Computed values

Task: estimate the ωB97M-V/SMD//B3LYP-D4 result for the intermediate in the aqueous cleavage of the Si-O bond of Si(CH3)2-O in the ring Si(CH3)2O(SiH2O) (a cluster model of a low-k organosilicate) by HF2⁻ (3 further explicit waters, etchant at 1 mol/L, associative path; at this point: adduct).
Answer: WBI(Si–O_leaving) 0.63, central Si atomic charge (IAO) 1.68 e, IAO charge on the leaving O -1.00 e and WBI of the newly formed Si–F bond 0.42

Q: What does ωB97M-V/SMD//B3LYP-D4 give for the second intermediate in the aqueous cleavage of the Si-O bond of Si(C6H5)(OH)2-OSiH3 (a cluster model of a low-k film or a silane's monolayer) by H3PO4 (3 further explicit waters, etchant at 1 mol/L, associative path; at this point: adduct)?
A: The WBI(Si–O_leaving) is 0.35, the central Si atomic charge (IAO) is 1.78 e and the IAO charge on the leaving O is -0.84 e.

Task: estimate the ωB97M-V/SMD//B3LYP-D4 result for the intermediate in the aqueous cleavage of the Si-O bond of Si(CH3)2-O in the ring Si(CH3)2O(SiH2O)3 (a cluster model of a low-k organosilicate) by OH⁻ (3 further explicit waters, etchant at 1 mol/L, associative path; at this point: adduct).
Answer: WBI(Si–O_leaving) 0.40, central Si atomic charge (IAO) 1.64 e and IAO charge on the leaving O -1.01 e

Q: What does ωB97M-V/SMD//B3LYP-D4 give for the fourth transition state in the aqueous cleavage of the Si-O bond of Si(NH2)(OH)2-OSiH3 (a cluster model of silicon oxynitride) by OH⁻ with N(CH3)4⁺ (3 further explicit waters, etchant at 1 mol/L, its parts already together, associative path; at this point: Si-O breaks)?
A: The WBI(Si–O_leaving) is 0.17, the central Si atomic charge (IAO) is 1.82 e and the IAO charge on the leaving O is -1.06 e.

Q: What does ωB97M-V/SMD//B3LYP-D4 give for the fourth transition state in the aqueous cleavage of the Si-O bond of Si(OSiH3)F2-OSiH3 (a cluster model of SiO2) by water (2 further explicit waters, in pure water, associative path; at this point: Si-O breaks)?
A: The WBI(Si–O_leaving) is 0.21, the central Si atomic charge (IAO) is 2.01 e and the IAO charge on the leaving O is -0.87 e.

Task: estimate the ωB97M-V/SMD//B3LYP-D4 result for the first intermediate in the aqueous cleavage of the Si-O bond of Si(CH3)F2-OSiH3 (a cluster model of a low-k organosilicate) by water (helped by H3PO4) (3 further explicit waters, etchant at 1 mol/L, associative path; at this point: adduct).
Answer: WBI(Si–O_leaving) 0.66, central Si atomic charge (IAO) 1.88 e and IAO charge on the leaving O -0.99 e

Task: estimate the ωB97M-V/SMD//B3LYP-D4 result for the second intermediate in the aqueous cleavage of the Si-O bond of Si(OH)F2-OH by F⁻ with NH4⁺ (3 further explicit waters, etchant at 1 mol/L, its parts already together, associative path; at this point: adduct).
Answer: WBI(Si–O_leaving) 0.42, central Si atomic charge (IAO) 2.02 e and IAO charge on the leaving O -0.72 e

Task: estimate the ωB97M-V/SMD//B3LYP-D4 result for the first transition state in the aqueous cleavage of the Si-O bond of SiF3-OAl(OH)3⁻ (a cluster model of a silicate of Al) by HF (3 further explicit waters, etchant at 1 mol/L, associative path; at this point: Si-F forms).
Answer: WBI(Si–O_leaving) 0.86, central Si atomic charge (IAO) 2.07 e, IAO charge on the leaving O -1.06 e and Si-F WBO (bond being formed) 0.17

Task: estimate the ωB97M-V/SMD//B3LYP-D4 result for the second intermediate in the aqueous cleavage of the Si-O bond of Si(OH)3-OH by H3PO4 (4 further explicit waters, etchant at 1 mol/L, associative path; at this point: adduct).
Answer: WBI(Si–O_leaving) 0.60, central Si atomic charge (IAO) 1.89 e and IAO charge on the leaving O -0.89 e

Task: estimate the ωB97M-V/SMD//B3LYP-D4 result for the second transition state in the aqueous cleavage of the Si-O bond of Si(OSiH3)(OH)2-OH (a cluster model of SiO2) by OH⁻ (3 further explicit waters, etchant at 1 mol/L, associative path; at this point: Si-O breaks and H transfer).
Answer: WBI(Si–O_leaving) 0.22, central Si atomic charge (IAO) 1.88 e and IAO charge on the leaving O -0.91 e

Q: What does ωB97M-V/SMD//B3LYP-D4 give for the first transition state in the aqueous cleavage of the Si-O bond of Si(OH)3-OSn(OH)3 (a cluster model of a silicate of Sn) by OH⁻ (3 further explicit waters, etchant at 1 mol/L, associative path; at this point: Si-O forms and H transfer)?
A: The WBI(Si–O_leaving) is 0.59, the central Si atomic charge (IAO) is 1.88 e, the IAO charge on the leaving O is -0.85 e and the Si-O WBO (bond being formed) is 0.43.

Task: estimate the ωB97M-V/SMD//B3LYP-D4 result for the second transition state in the aqueous cleavage of the Si-O bond of Si(NH2)2(OH)-OSiH3 (a cluster model of silicon oxynitride) by two HF (3 further explicit waters, etchant at 1 mol/L, its parts already together, associative path; at this point: 2 H transfers).
Answer: WBI(Si–O_leaving) 0.70, central Si atomic charge (IAO) 1.88 e and IAO charge on the leaving O -1.02 e

Q: What does ωB97M-V/SMD//B3LYP-D4 give for TS2 (Si–O bond cleavage, SiO₂ model cluster Si(OSiH₃)(OH)₂-OSiH₃, aqueous F⁻ etchant) (4 further explicit waters, etchant at 1 mol/L, associative path; at this point: Si-O breaks)?
A: The WBI(Si–O_leaving) is 0.19, the central Si atomic charge (IAO) is 1.95 e and the IAO charge on the leaving O is -1.04 e.

Q: What does ωB97M-V/SMD//B3LYP-D4 give for the second transition state in the aqueous cleavage of the Si-O bond of SiF3-OAl(OH)2(H2O) (a cluster model of a silicate of Al) by HF2⁻ (3 further explicit waters, etchant at 1 mol/L, associative path; at this point: 2 H transfers)?
A: The WBI(Si–O_leaving) is 0.63, the central Si atomic charge (IAO) is 2.06 e and the IAO charge on the leaving O is -0.93 e.

Task: estimate the ωB97M-V/SMD//B3LYP-D4 result for the first intermediate in the aqueous cleavage of the Si-O bond of Si(OH)3-OAl(OH)2(H2O) (a cluster model of a silicate of Al) by water (helped by H3PO4) (3 further explicit waters, etchant at 1 mol/L, associative path; at this point: adduct).
Answer: WBI(Si–O_leaving) 0.55 and IAO charge on the leaving O -0.86 e

Task: estimate the ωB97M-V/SMD//B3LYP-D4 result for the intermediate in the aqueous cleavage of the Si-O bond of Si(OH)2F-OSi(OH)3 (a cluster model of SiO2) by HF (no further explicit waters, etchant at 1 mol/L, associative path; at this point: adduct).
Answer: WBI(Si–O_leaving) 0.69, central Si atomic charge (IAO) 2.01 e and IAO charge on the leaving O -1.03 e

Q: What does ωB97M-V/SMD//B3LYP-D4 give for the second transition state in the aqueous cleavage of the Si-O bond of Si(OSiH3)2(O⁻)-OSiH3 (a cluster model of SiO2 in an alkali) by water (3 further explicit waters, in pure water, associative path; at this point: Si-O breaks)?
A: The WBI(Si–O_leaving) is 0.22, the central Si atomic charge (IAO) is 1.88 e and the IAO charge on the leaving O is -1.02 e.

Q: What does ωB97M-V/SMD//B3LYP-D4 give for the third transition state in the aqueous cleavage of the Si-O bond of Si(CH3)2F-OSiH3 (a cluster model of a low-k organosilicate) by water (3 further explicit waters, in pure water, associative path; at this point: Si-O breaks and H transfer)?
A: The WBI(Si–O_leaving) is 0.38, the central Si atomic charge (IAO) is 1.71 e and the IAO charge on the leaving O is -0.96 e.

Task: estimate the ωB97M-V/SMD//B3LYP-D4 result for TS1 for Si–O cleavage by H₃PO₄ in the SiO₂ cluster model Si(OSiH₃)F₂-OSiH₃ in aqueous solution (1 further explicit water, etchant at 1 mol/L, associative path; at this point: Si-O forms).
Answer: WBI(Si–O_leaving) 0.72, central Si atomic charge (IAO) 2.00 e, IAO charge on the leaving O -1.02 e and Si-O WBO (bond being formed) 0.22

Q: What does ωB97M-V/SMD//B3LYP-D4 give for the first transition state in the aqueous cleavage of the Si-O bond of SiF3-OSn(OH)3 (a cluster model of a silicate of Sn) by HF with H3O⁺ (3 further explicit waters, etchant at 1 mol/L, its parts already together, associative path; at this point: Si-F forms and H transfer)?
A: The WBI(Si–O_leaving) is 0.85, the central Si atomic charge (IAO) is 2.06 e, the IAO charge on the leaving O is -1.03 e and the Si-F WBO (bond being formed) is 0.20.

Task: estimate the ωB97M-V/SMD//B3LYP-D4 result for the third transition state in the aqueous cleavage of the Si-O bond of SiH(SiH3)2-OH (a cluster model of silicon) by water (3 further explicit waters, in pure water, associative path; at this point: Si-O breaks).
Answer: WBI(Si–O_leaving) 0.43, central Si atomic charge (IAO) 0.77 e and IAO charge on the leaving O -0.71 e

Q: What does ωB97M-V/SMD//B3LYP-D4 give for the first transition state in the aqueous cleavage of the Si-O bond of Si(OH)2F-OH by HF2⁻ with NH4⁺ (3 further explicit waters, etchant at 1 mol/L, its parts already together, associative path; at this point: Si-F forms and H transfer)?
A: The WBI(Si–O_leaving) is 0.71, the central Si atomic charge (IAO) is 1.96 e, the IAO charge on the leaving O is -0.89 e and the Si-F WBO (bond being formed) is 0.20.

Q: What does ωB97M-V/SMD//B3LYP-D4 give for the second intermediate in the aqueous cleavage of the Si-O bond of Si(NH2)3-OSiH3 (a cluster model of silicon oxynitride) by two HF (3 further explicit waters, etchant at 1 mol/L, its parts already together, associative path; at this point: adduct)?
A: The WBI(Si–O_leaving) is 0.68, the central Si atomic charge (IAO) is 1.84 e, the IAO charge on the leaving O is -1.02 e and the WBI of the newly formed Si–F bond is 0.56.

Q: What does ωB97M-V/SMD//B3LYP-D4 give for the third saddle point along the reaction coordinate for Si–O cleavage by OH⁻ in water (SiO₂ modeled as a Si(OH)F₂-OSiH₃ cluster) (6 further explicit waters, etchant at 1 mol/L, associative path; at this point: Si-O breaks)?
A: The WBI(Si–O_leaving) is 0.13, the central Si atomic charge (IAO) is 2.01 e and the IAO charge on the leaving O is -1.04 e.